Simulation summary

Crystal & Space group & Theory & Result \\
\hline
intermetallic MgCoGa$_{4}$ & Pmma & r2SCAN & electrons per atom (filled shells, Co 3d) 8.1; band centre from the Fermi level (filled shells, Co 3d) -1.85 eV; electrons per atom (filled shells, Ga 4s) 1.1; band centre from the Fermi level (filled shells, Ga 4s) -6.52 eV; electrons per atom (filled shells, Ga 4p) 2.3; band centre from the Fermi level (filled shells, Ga 4p) -3.98 eV \\
sodium calcium iridium hydride (NaCaIrH$_{6}$) & F-43m & HSE06 & calculated least direct gap 4.84 eV; calculated band gap with spin-orbit coupling 4.48 eV; calculated least direct gap with spin-orbit coupling 4.54 eV \\
intermetallic CaLaRhAu & Amm2 & r2SCAN & width of hyperbolic range 0.00 eV; mean interband ε2 from 800 to 2500 nm 26 \\
iron platinum indium oxide (FePtInO$_{6}$) & P4$_{2}$nm & HSE06 & sizes of the largest moments within atomic spheres (Fe) 3.98 μB; sizes of the largest moments within atomic spheres (Pt) 0.60 μB; sizes of the largest moments within atomic spheres (O) 0.20 μB \\
intermetallic Sc$_{3}$Pt$_{2}$Zn$_{9}$ & Immm & r2SCAN & permittivity at 633 nm (ε1) -7.8; permittivity at 633 nm (ε2) 17 \\
lithium uranium zirconium sulfide (Li$_{2}$UZr$_{2}$S$_{6}$) & C2/m & r2SCAN & field gradient Vzz (Li) 0.03 ×10²¹ V/m²; field gradient Vzz (Zr) -1.28 ×10²¹ V/m²; field gradient's asymmetry (Zr) 0.96; quadrupole coupling size (Zr) 5.45 MHz; highest NQR line (Zr) 1.45 MHz \\
copper manganese osmium oxide (CuMnOsO$_{6}$) & P-31c & r2SCAN+U & nearest neighbours (Mn–O) 1.90 Å; nearest neighbours (Os–O) 1.91 Å; nearest neighbours (Cu–O) 2.08 Å \\
Li6Hf2ZrN6 & P-31m & r2SCAN & distance to the next valence band 0.00 eV \\
lithium rhodium silicide (Li$_{2}$RhSi$_{2}$) & R-3m & r2SCAN & plasma frequency 6.16 eV; rms Fermi velocity 8.93 ×10⁵ m/s; resistivity times mean free path 12.2 ×10⁻¹⁶ Ω m²; lowest plasma frequency 5.55 eV; highest plasma frequency 6.44 eV; resistivity times mean free path along best axis 11.2 ×10⁻¹⁶ Ω m² \\
thallium nickel aluminum fluoride (TlNiAlF$_{6}$) & P312 & r2SCAN+U & mean spins with what they induce (Ni) 2 μB \\
intermetallic Mg$_{2}$Au$_{5}$Ga & I4/mmm & r2SCAN & permittivity at 633 nm (ε1) -22; permittivity at 633 nm (ε2) 12 \\
LaCuP & P63/mmc & r2SCAN & shear modulus 67.6 GPa; Young's modulus 166 GPa; Poisson ratio 0.23; density 6.45 g/cm³; hydrostatic bulk modulus 102 GPa; universal anisotropy index 0.04 \\